Calculated properties

With harmonic transition-state theory on r²SCAN+rVV10//rev-vdW-DF2, we obtain for the reaction NH3* → NH2* + H* on Ir(111) precovered with 9.7 O per nm² (1.03 nm² cell) (remark: the same calculation in rev-vdW-DF2 missed its lab check on clean surfaces' barriers; the barrier may be too high, as the path starts above the reactants' lowest state; the layer rearranges into a higher form than its reference, and a lower one may exist; the search may have missed a lower arrangement of the layer) a log10(reaction probability per collision from the gas) at 300 °C, site blocking by the layer ignored of -7.5.

Calculations on the reaction NH2* + H2S → SH* + NH3 (surface group's replacement) on amorphous Si2N2O with 1.7 NH2, 3.4 OH and 3.4 NH per nm² (calculated in a cell of 1.18 square nanometers) with transition-state theory on HSE06-D3(BJ)//r²SCAN+rVV10 (remark: not checked against measurements; a higher saddle may lie on the way; its edge-sharing tetrahedra may be unusually reactive; one patch of a glass that a learned potential made) yield a lg(r/s⁻¹) per vacant site for reaction from the gas phase at 100 °C and 1 Torr of -1.1, a lg(r/s⁻¹) per vacant site for reaction from the gas phase at 200 °C and 1 Torr of -0.5, a lg(r/s⁻¹) per vacant site for reaction from the gas phase at 300 °C and 1 Torr of -0.1, a lg(r/s⁻¹) per vacant site for reaction from the gas phase at 400 °C and 1 Torr of 0.1, a log10 of the rate constant (s⁻¹) for reaction from the adsorbed state at 100 °C of 3.2 and a log10 of the rate constant (s⁻¹) for reaction from the adsorbed state at 200 °C of 4.9.

With rev-vdW-DF2, we obtain for a single Hf adatom on a clean TiN(111) slab terminated by Ti (remark: the same calculation in r2SCAN+rVV10 missed its lab check on barriers; the search for paths was incomplete; the program warned about an electronic state) an adatom migration barrier for hopping in the most favorable direction of 0.148 eV.

With HSE06 (relaxed in HSE06), we obtain for F_O in a-InGaZnO4 (cooling rate 270 K/ps) (site-averaged) (remark: a learned potential made the glass; not checked against measurements; the sites that gave a value needn't be typical) a Fermi level, counted upwards from the conduction band minimum, at which the ion takes two electrons and parts into a neutral O vacancy and a distant ion (charge +1) of 0.48 eV.

Calculations on N bound to the C vacancy in Ta2C (tantalum hemicarbide) (space group P-3m1) with DFT-r2SCAN (remark: not checked against measurements) yield a log10 of the vacancy-to-host-atom ratio at which half of the nitrogen is trapped at 100 °C of -43.9, a log10 of the vacancy-to-host-atom ratio at which half of the nitrogen is trapped at 400 °C of -24.6 and a log10 of the vacancy-to-host-atom ratio at which half of the nitrogen is trapped at 800 °C of -15.6.

With r²SCAN+rVV10, we obtain for a loss peak (mostly the O-H stretch of weakly hydrogen-bonded OH bonded to Si; the highest in wavenumber of 3 such) in the infrared difference spectrum (after less before, reacting groups only, field normal to the surface, 20 cm-1 line width) of the step O-MoOCl3* + H2O → O-MoOCl2(OH)* + HCl (earlier: MoOCl4 binds at O-H and loses Cl as HCl) on (101) surface of α-cristobalite SiO2 with 4.9 Q³ silanols/nm² (cell covering 1.6 square nanometres) (remark: such values missed their lab check in r2SCAN+rVV10; the product may have lower forms) a harmonic frequency ω of 3789 cm⁻¹.

With optB88-vdW//rev-vdW-DF2, we obtain for F_ad on the Al/Ru-terminated (110) facet of RuAl (remark: the same calculation in rev-vdW-DF2 missed its lab check) an adsorption energy (negative values indicate binding) of -4.78 eV and a formation energy relative to HF(g) and H2(g) of -0.98 eV.

With RPBE//r²SCAN+rVV10, we obtain for the reaction 1/2 Br2(g) → Br(surface) on initially clean Mo(211) after adsorption of 6.2 Br atoms per nm² (simulation cell with a 0.97 nm² cross-section parallel to the surface) (remark: r2SCAN+rVV10 missed its lab check; r2SCAN+rVV10's magnetism here may be an artefact) an avg. reaction energy, zero to current coverage of -2.33 eV and an incremental reaction energy, averaged from 4.1 per nm² up to this coverage of -1.61 eV.